Simulation summary

H-terminated Si(110) (one H per surface Si atom), etch step (*Si)(*SiH)2SiI + HI(g) → (*Si)(*SiH)SiI2 + *SiH2 (HI breaking the Si-Si chain bond), 1.25 nm² cell
functional: rev-vdW-DF2//r²SCAN+rVV10
remark: not checked against measurements
binding energy of the reactant to the surface (negative if bound): -0.24 eV
reaction energy from separated reactants to product: 1.56 eV
reaction energy ΔE at the best site identified (product minus isolated reactants): 1.34 eV

α-cristobalite SiO2(101) with 4.9 single silanols per nm², reaction O-H* + FeCp2 → O-Fe(C5H5)* + CpH (first ligand exchange), 1.63 nm² cell
functional: HSE06-D3(BJ)//r²SCAN+rVV10
remark: not checked against measurements
binding energy before reaction (negative if bound): -0.78 eV
reaction energy with both reactants and products at infinite separation: 0.36 eV
reaction energy at the most stable site found, from separated reactants to separated products: 0.30 eV

(0001) face of beta-Si3N4 carrying 6.0 NH2 and 6.0 NH groups per square nanometer, etch step (*N)2ZrF2 + HF(g) → (*N)ZrF3 + *NH (HF breaking the Zr-N back bond; once the site has reacted with 1 HF; Zr in place of the reacting Si atom; the site also has a dative bond to *NH; the site also has a dative bond to *NH2), 1.50 nm² cell
functional: rev-vdW-DF2//r²SCAN+rVV10
remark: not checked against measurements
binding energy of the reactant to the surface (negative if bound): -0.80 eV
reaction energy from separated reactants to product: -1.31 eV

hydroxylated α-Al2O3(0001), with 15.3 bridging OH per nm², reaction O-H* + TiBr4 → O-TiBr3* + HBr (first ligand exchange), 1.37 nm² cell
functional: RPBE//r²SCAN+rVV10
remark: not checked against measurements
initial-state adsorption energy ΔE_ads (negative if energetically favourable): 0.50 eV
E_rxn (non-interacting reactants to non-interacting products): 0.47 eV
reaction energy from separated reactants to separated products at the most favorable site found: -0.06 eV
reaction energy ΔEr before product desorption, referenced to the separated reactants: 0.42 eV
volatile by-product desorption energy: 0.05 eV

clean Ge(111)-(2×2) adatom reconstruction, reaction Si(SiH3)4(g) → Si(SiH3)3* + SiH3* (dissociative adsorption; Si(SiH3)3 goes to the Ge adatom and SiH3 to the Ge rest atom) at an adatom and the nearest rest atom (bare Ge and bare Ge), 1.66 nm² cell
functional: rev-vdW-DF2//r²SCAN+rVV10
remark: not checked against measurements
binding energy before reaction (negative if bound): -0.56 eV
reaction energy relative to the separated reactants: -1.28 eV

amorphous AlOF, ligand transfer F* + SiCl3(CH3) → Cl* + SiFCl2(CH3), which hands Cl to a top Al atom (originally bonded to 4 F and 2 O), 1.39 nm² cell
functional: rev-vdW-DF2//r²SCAN+rVV10
remark: not checked against measurements; one site of one small amorphous model; the starting site has a lower form
initial-state adsorption energy E_ads (negative values indicate binding): -0.56 eV
energy of the separated products relative to the separated reactants: -0.14 eV
ΔE from separated reactants to adsorbed products, prior to desorption: -0.82 eV
ΔE_des of the gaseous product: 0.68 eV

hydroxylated monoclinic HfO2(-111), with 2.3 terminal OH and 2.3 bridging OH per nm², reaction OH* + MeOH → OMe* + H2O (surface group's replacement), 1.31 nm² cell
functional: r²SCAN+rVV10
remark: not checked against measurements
initial-state adsorption energy ΔE_ads (negative if energetically favourable): -1.48 eV
E_rxn (non-interacting reactants to non-interacting products): -0.03 eV
reaction energy ΔEr before product desorption, referenced to the separated reactants: -1.19 eV
volatile by-product desorption energy: 1.16 eV

dimerized Si0.5Ge0.5(100)-(2×1) with all dimer atoms singly capped by chlorine, etch step H(g) → H (on the site's neighbour Si), with none of the surface's bonds parted (the first reaction of H• near the Si-Si back bond of (*Si)2SiCl2; once the site has reacted with 1 Cl2), near the site: one Si that starts bonded to Si at 2.33, Si at 2.35, Si at 2.35 and Ge at 2.41 Å, 1.22 nm² cell
functional: RPBE//r²SCAN+rVV10
remark: not checked against measurements; includes the strain of a crowded layer; one random arrangement of the alloy
binding energy of the reactant to the surface (negative if bound): 0.07 eV
reaction energy from separated reactants to product: -0.66 eV

amorphous Ta2O5 with a surface OH density of 4.7 nm⁻², reaction O-TiCl3* + H2O → O-TiCl2(OH)* + HCl (co-reactant's ligand exchange; following O-H* + TiCl4 → O-TiCl3* + HCl; the grafted Ti is bonded to two O and one OH of the surface), 1.27 nm² cell
functional: rev-vdW-DF2//r²SCAN+rVV10
remark: not checked against measurements; one patch of a glass that a learned potential made
initial-state adsorption energy ΔE_ads (negative if energetically favourable): -0.82 eV
E_rxn (non-interacting reactants to non-interacting products): 0.22 eV
reaction energy from separated reactants to separated products at the most favorable site found: 0.03 eV
reaction energy ΔEr before product desorption, referenced to the separated reactants: -0.23 eV
volatile by-product desorption energy: 0.45 eV

clean AlN(0001)-2×2 with Al adatoms, reaction AlCl3(g) → AlCl2* + Cl* (dissociative adsorption; AlCl2 goes to the Al adatom and Cl to the Al rest atom) at an adatom and the nearest rest atom (bare Al and bare Al), 1.00 nm² cell
functional: r²SCAN+rVV10
remark: not checked against measurements
binding energy before reaction (negative if bound): -3.25 eV

beta-ZrF4 (100), ligand transfer F* + Zn(CH3)2 → CH3* + ZnF(CH3), which hands CH3 to a top Zr atom (originally bonded to 6 F), 1.54 nm² cell
functional: RPBE//r²SCAN+rVV10
remark: not checked against measurements
initial-state adsorption energy E_ads (negative values indicate binding): 0.56 eV
energy of the separated products relative to the separated reactants: 1.38 eV
ΔE from separated reactants to adsorbed products, prior to desorption: 0.63 eV
ΔE_des of the gaseous product: 0.76 eV